formula & symmetry & method & mean atomic volume [Å3/atom] \\
\hline
Ti$_4$FeNi & F$\bar{4}$3m & r2SCAN meta-GGA & 15.0 \\
Zr$_6$CN$_3$ & R3 & r2SCAN meta-GGA & 14.7 \\